CuSnO2 in P4mm was studied in DFT-LDA (remark: doubtful: it relaxed to a cell whose proportions differ from the given one's by over 8%), where its DOS within ~0.2 eV of EF equals 0.463 states/eV per atom and its mean Fermi velocity ⟨vF⟩ equals 3.392 10⁵ m/s.

ZrWN2 in P-3m1 was studied in revTPSS, where its DOS within ~0.2 eV of EF equals 0.271 states/eV per atom and its mean Fermi velocity ⟨vF⟩ equals 3.989 10⁵ m/s.

Within r2SCAN+rVV10, WSnPtSe6 in P3m1 (under 0.5 GPa pressure) is found to have a DOS within ~0.2 eV of EF of 0.179 states/eV per atom.

Within DFT-LDA, InSn5 in F222 (+2% biaxial strain in the (001) plane) is found to have a DOS within ~0.2 eV of EF of 0.528 states/eV per atom.

Ru5W4Ti in P4/mmm (lattice fixed to that of TiNb4Ru5) was studied in WC (remark: doubtful), where its DOS within ~0.2 eV of EF equals 1.276 states/eV per atom.

FeLaSe3 in Pm-3m (lattice fixed to that of LaFeS3) was studied in DFT-LDA, where its DOS within ~0.2 eV of EF equals 1.056 states/eV per atom, its spin polarisation near the Fermi level equals -60.36 % and its highest spin magnetic moment among all atomic sites equals 1.303 Bohr magnetons.

L21 InCu2La (uniaxial strain ε = -1.5% along [111]) was studied in GGA-PBEsol, where its DOS within ~0.2 eV of EF equals 0.392 states/eV per atom, its mean Fermi velocity ⟨vF⟩ equals 5.274 10⁵ m/s, its strain energy equals 1.040 meV/atom and its applied uniaxial stress (σ > 0 for tension) equals -1.124 GPa.

Hf3Ti2N5 in I4/mmm was studied in PW91, where its DOS within ~0.2 eV of EF equals 0.399 states/eV per atom.